{"formula": "zinc-blende InP", "sg": "#216", "case": "indium-site gadolinium, neutral charge state", "xc": "HSE", "distance from Gd to P (the 4 nearest P) [Å]": 2.69, "stretching force constant between Gd and P (the 4 nearest P) [eV/Å²]": 6.5}